crystal  system  functional  remark  molecular ΔE_ads (negative for binding) [eV]
clean TiN(100)  MoCl5 adsorbed on a full inhibitor layer of methanesulfonic acid (bound by MeSO3H → CH3SO3* + ½ H2; 5.6 per nm²), 1.78 nm² cell  rev-vdW-DF2//r2SCAN+rVV10  not checked against measurements; the adsorbed precursor is ionized, so this holds only at about one per cell  -0.81
hydroxylated α-cristobalite SiO2(101) (4.9 single silanols/nm²)  tricarbonyl(trimethylenemethane)ruthenium adsorbed, 1.63 nm² cell  optB88-vdW//r2SCAN+rVV10  not checked against measurements  -0.70
a-WO3 with 4.1 OH/nm² (W native oxide model)  HfCl4 adsorbed on a full inhibitor layer of butylphosphonic acid (bound by BuPO3H2 + OH* → PC4H10O3* + H2O; 1.4 per nm²), less one molecule per cell,, 1.46 nm² cell  HSE06-D3(BJ)//r2SCAN+rVV10  not checked against measurements; one patch of a glass that a learned potential made  -1.27
amorphous HfO2 with 6.7 OH per nm²  tetrakis(dimethylamido)hafnium adsorbed on a full inhibitor layer of (dimethylamino)dimethyl(3,3,3-trifluoropropyl)silane (bound by SiMe2(C2H4CF3)(NMe2) + H* → SiC5H10F3* + C2H7N; 1.7 per nm²), less one molecule per cell,, 1.19 nm² cell  rev-vdW-DF2//r2SCAN+rVV10  not checked against measurements; one patch of a glass that a learned potential made  -1.08